Simulation summary

Task: estimate the rev-vdW-DF2 result for Sb_Si substitution at the coincidence-site-lattice interface between tetragonal MoSi2(110) and a graphene bilayer (one solute atom in 0.71 nm², cells matched 4:13 at the surfaces, in-plane twist 13.9°, graphene strains 2.1% and 1.8%) (remark: not checked against measurements; an idealized interface, with no sites tried inside the graphene).
Answer: minimum segregation energy over all sites, relative to a substitutional site in bulk MoSi2 (negative if bound) -1.72 eV

Task: estimate the r2SCAN meta-GGA result for S substituting for Si at the coincidence interface of tetragonal MoSi2(110) with β-Si3N4(0001) (substituting for Si 3.4 Å from the interface plane, one solute atom per 0.53 nm², matched at 3:1 surface cells, rotated by 29.9°, Si3N4 strained by 3.1% and 2.8%) (remark: not checked against measurements; an idealized interface, with no sites tried inside the Si3N4).
Answer: impurity segregation energy with respect to a substitutional lattice site in bulk MoSi2 (negative if bound) -1.46 eV

Q: What does r2SCAN meta-GGA give for substitutional Mn on Si sites at the (114)[1-10] symmetric tilt grain boundary of C11b-MoSi2 (solute swapped for a Si atom 0.2 Å from the plane of the boundary, one per 0.81 nm² of boundary area) (remark: not checked against measurements)?
A: The impurity segregation energy with respect to a substitutional lattice site in bulk MoSi2 (negative if bound) is -1.58 eV.